First-principles data

Compound  Space group  Functional  Electronic DOS in a window of about ±0.2 eV centered on the Fermi energy [states/eV per atom]
Nb2GaAl3  R-3m  BEEF-vdW  0.595
orthorhombic ordered Mo0.5W0.5Si2  Cmmm  optB86b-vdW  0.085